| compound | space group | functional | remark | ΔEf [eV per atom] |
|---|---|---|---|---|
| Cd2Sn2STe3 | P4mm | DFT (r2SCAN) | - | -0.34 |
| Co8Ga | I4/mmm | DFT (PBEsol) | - | -0.06 |
| Ag12Sn3Sb | Fmm2 | DFT (PBEsol) | - | -0.04 |
| Tl3BiTe4 | I4/mmm | RPA@r²SCAN | - | -0.20 |
| Bi2Sn3Sb6 | R3m | DFT (PBEsol) | - | -0.01 |
| Ta6PtAl2 | P-62m | WC | doubtful: it includes the strain energy of another functional's geometry | -0.18 |
| Zn6SSeTe4 | Cm | DFT (r2SCAN) | - | -0.53 |
| Nb5CoSi2 | P-4m2 | DFT (PBEsol) | - | -0.39 |